Simulation summary

PBEsol+DMFT at 600 K with a fixed double counting, paramagnetic gives ZnFe7C (I-4m2, #119) (double counting: fixed, kelvin: 600) a charge gap of the paramagnetic DMFT solution of 0.0 eV, a largest long-lived local moment of the paramagnet along a single axis from dynamical mean-field theory of 2.4 μ_B and a largest instantaneous local magnetic moment along one axis from DMFT of 2.71 μ_B.
DFT (HSE06) predicts that VFeO3 (R-3, #148) (start: HSE06) has a bandgap of the HSE06 calculation used as input to G0W0 of 1.65 eV.